{"compound": "CoCr₅V₆", "space_group": "Immm", "method": "DFT (r2SCAN)", "E_f [eV/atom]": -0.02}